Simulation summary

We ran r2SCAN+rVV10 on a zero-bias MIM junction of FE Hf0.5Zr0.5O2(001) (Pca2_1) with W(110) on both sides (8 cation planes thick, ordered alloy, bcc W strained to fit the film, abrupt single-domain model, polarization counted from cubic fluorite, with Hf in place of all the outermost cations at its top interface, polarized toward the top interface, at the interface that the polarization points away from) (remark: not checked against measurements) and found that its 2D density of O(film)···W(electrode) close contacts is 18.9 per nm², its min. contact length (film O to electrode W) is 2.06 Å, its average O–W contact length (O in the film, W in the electrode) is 2.18 Å, its 2D density of Zr(film)···W(electrode) close contacts is 13.9 per nm², its min. contact length (film Zr to electrode W) is 2.94 Å and its average Zr–W contact length (Zr in the film, W in the electrode) is 3.42 Å.